Simulation summary

Q: What does r2SCAN meta-GGA give for AlSiP₃ (Pnma)?
A: The energy of formation is -0.38 eV per atom.

Task: estimate the DD-r2SCANH with spin-orbit coupling result for CdUO4 (Cmmm).
Answer: excess of the least direct gap over the band gap by DD-r2SCANH 0.05 eV

Task: estimate the r2SCAN+rVV10 result for BaSr₃H₄I₄ (P4mm).
Answer: density 4.83 g/cm³, energy above competing phases 11 meV/atom and cohesive energy 3.33 eV/atom

Q: What does r2SCAN meta-GGA give for TlCuO₂ (Cmcm)?
A: The mean hole mass in r2SCAN is 1.32 mₑ, the density-of-states mass of the electrons is 7.55 mₑ, the electron mass in the lightest direction is 2.03 mₑ, the electron mass in the heaviest direction is 10.53 mₑ, the electrons' distance to the next band at their edge is 0.34 eV and the density-of-states mass of the holes is 2.22 mₑ.